First-principles data

The 193Ir Mössbauer spectrum of Mg2TiIr5B2 [P4/mbm] was studied in r²SCAN, where its ⟨δ⟩ relative to Ir metal equals 0.02 mm/s.